LDA run on P6_3mc BeO, under no external stress (remark: not checked against measurements) finished: electromechanical coupling kt² = 0.6 %
LDA run on wurtzite AlN with Mg on 25% of the cation sites and W on 8.33% of the cation sites, stress-free, one quasi-random Al32Mg12W4N48 cell (remark: the same calculation in r2SCAN+rVV10 missed its lab check; the gap is narrow, which makes responses unsure) finished: electromechanical coupling kt² = 14.5 %
HSE run on Sc-doped wurtzite AlN with Sc on 50% of cation sites, zero pressure, one Al₂₄Sc₂₄N₄₈ SQS (remark: the same calculation in r2SCAN+rVV10 missed its lab check) finished: electromechanical coupling kt² = 44.7 %
LDA run on wurtzite-type Al₀.₇₅Sc₀.₂₅N containing Si at 6.25% of cation sites and charge-balancing cation vacancies at 2.08% of cation sites, (0001) film, equibiaxial strain +3%, one SQS realization, cell contents Al₃₂Sc₁₂Si₃N₄₈ (remark: the same calculation in r2SCAN+rVV10 missed its lab check; functionals disagree widely) finished: electromechanical coupling kt² = 48.0 %
r2SCAN+rVV10 run on Ga-doped wurtzite Al₀.₆₇Sc₀.₃₃N with Ga on 16.7% of cation sites, (0001) film, equibiaxial strain -2%, one SQS realization, cell contents Al₂₄Sc₁₆Ga₈N₄₈ (remark: this method missed its lab check) finished: electromechanical coupling kt² = 8.6 %
r²SCAN run on wurtzite ZnO with Ca on 25% of the cation sites, stress-free, one quasi-random Zn36Ca12O48 cell (remark: not checked against measurements) finished: electromechanical coupling kt² = 19.7 %
HSE run on wurtzite AlN with B on 16.7% of the cation sites and Y on 16.7% of the cation sites, stress-free, one quasi-random Al32B8Y8N48 cell (remark: the same calculation in r2SCAN+rVV10 missed its lab check) finished: electromechanical coupling kt² = 9.7 %
r²SCAN run on wurtzite AlN co-doped with Zn (8.33% of cation sites) and Hf (8.33% of cation sites), (0001) film, equibiaxial strain -1%, one SQS realization, cell contents Al₄₀Zn₄Hf₄N₄₈ (remark: the same calculation in r2SCAN+rVV10 missed its lab check) finished: electromechanical coupling kt² = 6.2 %